First-principles data

## hcp aluminum, neutral lattice vacancy, 48-atom cell, chemical potentials of the pure elements
MACE-MPA-0 (machine-learned potential) results
defect formation energy: 0.63 eV
experiment: Al (fcc, Fm-3m): vacancy formation energy = 0.67 eV (weighted average of published experiments)

## Mg2GeSiO6 (space group R3), neutral Ge vacancy, 40-atom cell, from the pure elements
r2SCAN meta-GGA results
remark: doubtful: it includes the strain energy of another functional's geometry
defect formation energy: 10.80 eV